First-principles data

HISS run on wurtzite GaN in P63mc, B on Ga's site next to Fe on Ga's site, net spin 5 μB at charge 0 and 4 μB at charge -1 (remark: such values missed their lab check) finished: emission bandwidth at 0 K for electron capture by a center of charge 0 = 0.49 eV, spectral width of the emission at T = 0 K (h⁺ capture, initial q = -1) = 0.49 eV
HISS run on monoclinic HfO2 in P21/c, Ti on Hf's site next to interstitial H, net spin 1 μB at charge -2 and 2 μB at charge -3 (remark: the pair isn't bound at some charges; the host also self-traps holes; such values missed their lab check) finished: spectral width of the emission at T = 0 K (h⁺ capture, initial q = -3) = 0.59 eV
r2SCAN meta-GGA run on alpha-Al2O3, Ga_{Al}–V_{O} center, overall spin moment 0 μB when the defect charge is 0, 1 μB when it is -1 (remark: such values missed their lab check) finished: spectral width of the emission at T = 0 K (h⁺ capture, initial q = -1) = 0.68 eV
r2SCAN meta-GGA run on 2H-AlN, N_{i} center, overall spin moment 1 μB when the defect charge is 0, 0 μB when it is -1 (remark: such values missed their lab check) finished: spectral width of the emission at T = 0 K (h⁺ capture, initial q = -1) = 0.48 eV
HISS run on 4H-SiC in #186, defect pair of arsenic on the silicon site and vanadium on the silicon site, Si(h) and Si(k) sites, total magnetization 1 μ_B (q = +1) and 2 μ_B (q = 0) (remark: such values missed their lab check) finished: emission bandwidth at 0 K for electron capture by a center of charge +1 = 0.46 eV, spectral width of the emission at T = 0 K (h⁺ capture, initial q = 0) = 0.45 eV
DD-r2SCAN run on monoclinic ZrO2 in P21/c, interstitial N, net spin 0 μB at charge +1 and 1 μB at charge 0, in a metastable form at charge +1 (remark: a lower electronic state was found; one charge is never the lowest (negative U); one vibration describes it poorly; the host also self-traps holes; such values missed their lab check) finished: spectral width of the emission at T = 0 K (h⁺ capture, initial q = 0) = 0.43 eV
HSE06 hybrid DFT run on diamond cubic Si, In_{Si}–Cr_{i} center, overall spin moment 4 μB when the defect charge is +1, 5 μB when it is 0 (remark: such values missed their lab check) finished: emission bandwidth at 0 K for electron capture by a center of charge +1 = 0.09 eV, spectral width of the emission at T = 0 K (h⁺ capture, initial q = 0) = 0.07 eV